Calculated properties

orthorhombic antipolar ZrO$_{2}$ (space group No. 61, Pbca) containing gallium on 6.25% of its cation sites and charge-balancing oxygen vacancies on 1.56% of its O sites, in-plane cell vectors of the polar phase's (111) plane scaled by +3% biaxial strain, own orientation of lowest energy, one special quasi-random Zr$_{30}$Ga$_{2}$O$_{63}$ cell
functional: r2SCAN+rVV10
effective coordination of Ga atoms: 4.5
mean interatomic distance from Ga to its bonded neighbors: 1.954 Å
effective coordination of Zr atoms: 6.6
mean interatomic distance from Zr to its bonded neighbors: 2.159 Å
effective coordination of O atoms: 3.3
mean interatomic distance from O to its bonded neighbors: 2.145 Å

Ru solute at the Σ13(510)[001] symmetric tilt grain boundary of fcc Cu, substitutional at Cu site, 1.02 solute atoms/nm²
functional: r2SCAN + Landauer transport
remark: this method missed its lab check on pure metals' clean boundaries; what a magnetic solute adds depends strongly on the functional; the functionals differ on the solute's moment; may not be converged
AR_↑: 0.312 fΩ m²
RA_↓: 0.535 fΩ m²